- Li3BiO4 (space group Pmn21): PET-MAD-S 1.6 (machine-learned potential) VRH shear modulus G 31.15 GPa, aggregate Young's modulus Y (VRH) 80.80 GPa, Poisson's ratio from the Hill-averaged bulk and shear moduli 0.297, polycrystalline longitudinal elastic wave velocity v_l 4.588 km s⁻¹, polycrystalline transverse sound velocity 2.466 km s⁻¹, Θ_D (elastic) 359.0 K
- O6 Sn1 Sr2 Ti1 (space group Fm-3m): rigid-ion Morse (force field) VRH shear modulus G 93.04 GPa, aggregate Young's modulus Y (VRH) 234.3 GPa, elastic constant C11 265.0 GPa, elastic constant C12 110.4 GPa, elastic constant C44 105.3 GPa, Poisson's ratio from the Hill-averaged bulk and shear moduli 0.259